Computed values

clean GaN(10-10), reaction N2H4(g) → NH2* + NH2* (dissociative adsorption; NH2 goes to the Ga atom and NH2 to the N atom) at two top atoms that face each other across a trough (bare Ga and bare N), 1.32 nm² cell | r2SCAN+rVV10 | length of the newly formed N-Ga bond in the product: 2.09 Å | length of the newly formed N-N bond in the product: 1.47 Å